First-principles data

aqueous [Sn(C2H4NO2)2], distorted pyramidal, with the ion at the apex, singlet, ligand bound by 2 amine N and 2 carboxyl O; ligand, in any protonation state: glycinate
functional: B3LYP-D4/C-PCM with no outer waters
N–H bond length for the most positively charged H: 1.022 Å
zero-point vibrational energy: 365.9 kJ/mol
number of atoms directly bonded to the tin atom: 4